First-principles data

| crystal | symmetry | theory | result |
|---|---|---|---|
| CaPuO4 | R-3m | r²SCAN shifted to the HSE06 gap | refractive index at long wavelengths 2.51; electronic permittivity 6.32; refractive index at 589 nm 2.88; birefringence at long wavelengths 0.285; birefringence at 589 nm 0.659; onset of direct absorption at 1 per μm 2.28 eV |
| rhombohedral K₃Ca₃IO₈ | R3̄m, No. 166 | r²SCAN shifted to the HSE06 gap | refractive index at long wavelengths 1.69; electronic permittivity 2.85; refractive index at 589 nm 1.73; birefringence at long wavelengths 0.024; birefringence at 589 nm 0.024; onset of direct absorption at 1 per μm 2.56 eV |
| tetragonal Cu₂MnSnTe₄ | I4̄2m, No. 121 | r²SCAN+rVV10 shifted to the HSE06 gap | refractive index at long wavelengths 3.41; electronic permittivity 11.6; refractive index at 589 nm 3.11; birefringence at long wavelengths 0.182; birefringence at 589 nm 0.293; onset of direct absorption at 1 per μm 0.85 eV |
| trigonal Cs₃Ag₂ScCl₈ | P3̄m1, No. 164 | r²SCAN+rVV10 shifted to the HSE06 gap | refractive index at long wavelengths 1.73; electronic permittivity 2.99; refractive index at 589 nm 1.76; birefringence at long wavelengths 0.052; birefringence at 589 nm 0.057; Abbe number 32 |
| LiN3 | C2/m | r²SCAN shifted to the HSE06 gap | refractive index at long wavelengths 1.89; electronic permittivity 3.57; refractive index at 589 nm 1.94; birefringence at long wavelengths 1.048; birefringence at 589 nm 1.137; onset of direct absorption at 1 per μm 5.52 eV |
| monoclinic Na₂Y₂HfSe₆ | C2/m, No. 12 | r²SCAN+rVV10 shifted to the HSE06 gap | refractive index at long wavelengths 2.47; electronic permittivity 6.10; refractive index at 589 nm 2.69; birefringence at long wavelengths 0.209; birefringence at 589 nm 0.306; onset of direct absorption at 1 per μm 3.09 eV |
| triclinic ZnInAlTeSe₃ | P1, No. 1 | r²SCAN+rVV10 shifted to the HSE06 gap | refractive index at long wavelengths 2.61; electronic permittivity 6.84; refractive index at 589 nm 2.89; birefringence at long wavelengths 0.076; birefringence at 589 nm 0.194; onset of direct absorption at 1 per μm 2.29 eV |
| cubic HfTe₃O₈ | Ia3̄, No. 206 | r²SCAN shifted to the HSE06 gap | refractive index at long wavelengths 2.06; electronic permittivity 4.23; refractive index at 589 nm 2.11; Abbe number 28; onset of direct absorption at 1 per μm 5.26 eV; calculated onset above band gap 0.02 eV |
| orthorhombic Ca₃Ga₂As₄ | Pnnm, No. 58 | r²SCAN shifted to the HSE06 gap | refractive index at long wavelengths 3.19; electronic permittivity 10.2; refractive index at 589 nm 3.61; birefringence at long wavelengths 0.135; birefringence at 589 nm 0.318; onset of direct absorption at 1 per μm 0.96 eV |
| rhombohedral Na₂AgCrBr₆ | R3, No. 146 | r²SCAN+U+rVV10 shifted to the HSE06 gap | refractive index at long wavelengths 2.07; electronic permittivity 4.29; refractive index at 589 nm 2.29; birefringence at long wavelengths 0.020; birefringence at 589 nm 0.041; onset of direct absorption at 1 per μm 2.53 eV |
| monoclinic BaPdP | P2₁/c, No. 14 | r²SCAN+rVV10 shifted to the HSE06 gap | refractive index at long wavelengths 4.59; electronic permittivity 21.1; refractive index at 589 nm 2.59; birefringence at long wavelengths 2.259; birefringence at 589 nm 1.340; onset of direct absorption at 1 per μm 0.82 eV |
| Ba3Sc2MoO9 | P-3m1 | r²SCAN shifted to the HSE06 gap | refractive index at long wavelengths 2.18; electronic permittivity 4.75; refractive index at 589 nm 2.26; birefringence at long wavelengths 0.006; birefringence at 589 nm 0.004; Abbe number 18 |
| orthorhombic RbSr₂USe₅ | Immm, No. 71 | r²SCAN+rVV10 shifted to the HSE06 gap | refractive index at long wavelengths 2.41; electronic permittivity 5.79; refractive index at 589 nm 3.00; birefringence at long wavelengths 0.112; birefringence at 589 nm 0.157; onset of direct absorption at 1 per μm 1.59 eV |
| monoclinic Cs₂PbThS₄ | P2/m, No. 10 | r²SCAN+rVV10 shifted to the HSE06 gap | refractive index at long wavelengths 2.33; electronic permittivity 5.42; refractive index at 589 nm 2.47; birefringence at long wavelengths 0.162; birefringence at 589 nm 0.215; onset of direct absorption at 1 per μm 3.33 eV |
| monoclinic Fe₃Pu(BO₃)₄ | C2, No. 5 | r²SCAN+U shifted to the HSE06 gap | refractive index at long wavelengths 1.96; electronic permittivity 3.85; refractive index at 589 nm 2.08; birefringence at long wavelengths 0.103; birefringence at 589 nm 0.178; onset of direct absorption at 1 per μm 2.24 eV |
| tetragonal Rb₂NaCeF₆ | I4/m, No. 87 | r²SCAN+U shifted to the HSE06 gap | refractive index at long wavelengths 1.45; electronic permittivity 2.09; refractive index at 589 nm 1.45; birefringence at long wavelengths 0.002; birefringence at 589 nm 0.002; Abbe number 84 |
| orthorhombic BaSr₂PbO₅ | Immm, No. 71 | r²SCAN shifted to the HSE06 gap | refractive index at long wavelengths 1.97; electronic permittivity 3.89; refractive index at 589 nm 2.03; birefringence at long wavelengths 0.032; birefringence at 589 nm 0.031; Abbe number 22 |
| triclinic C₂₀H₅F₅ | P1̄, No. 2 | r²SCAN+rVV10 shifted to the HSE06 gap | refractive index at long wavelengths 2.35; electronic permittivity 5.53; birefringence at long wavelengths 1.887; onset of direct absorption at 1 per μm 2.55 eV; calculated onset above band gap 0.01 eV; onset of direct absorption at 10 per μm 2.60 eV |
| β-ZnC₂O₄ | - | r²SCAN shifted to the HSE06 gap | refractive index at long wavelengths 1.72; electronic permittivity 2.96; refractive index at 589 nm 1.74; birefringence at long wavelengths 0.275; birefringence at 589 nm 0.289; Abbe number 49 |
| strontiohurlbutite (SrBe₂(PO₄)₂) | - | r²SCAN shifted to the HSE06 gap | refractive index at long wavelengths 1.59; electronic permittivity 2.52; refractive index at 589 nm 1.60; birefringence at long wavelengths 0.008; birefringence at 589 nm 0.009; Abbe number 90 |
| tetragonal Na₂Sm₂Ti₃O₁₀ | I4/mmm, No. 139 | r²SCAN shifted to the HSE06 gap | refractive index at long wavelengths 2.09; electronic permittivity 4.35; refractive index at 589 nm 2.14; birefringence at long wavelengths 0.039; birefringence at 589 nm 0.036; Abbe number 28 |
| Ra3Sc4O9 | R-3m | r²SCAN shifted to the HSE06 gap | refractive index at long wavelengths 2.03; electronic permittivity 4.12; refractive index at 589 nm 2.07; birefringence at long wavelengths 0.067; birefringence at 589 nm 0.075; Abbe number 37 |
| monoclinic La₄Ti₃O₈S₄ | C2, No. 5 | r²SCAN shifted to the HSE06 gap | refractive index at long wavelengths 2.41; electronic permittivity 5.82; refractive index at 589 nm 2.55; birefringence at long wavelengths 0.122; birefringence at 589 nm 0.163; onset of direct absorption at 1 per μm 2.87 eV |
| C20H20N4O6S2 | P-1 | r²SCAN+rVV10 shifted to the HSE06 gap | refractive index at long wavelengths 1.83; electronic permittivity 3.35; refractive index at 589 nm 1.89; birefringence at long wavelengths 0.449; birefringence at 589 nm 0.520; Abbe number 17 |